Compound, Space group, Functional, Calculated band gap [eV]
orthorhombic In2Al2N3Sb, "Pmm2, No. 25", HSE, 0.0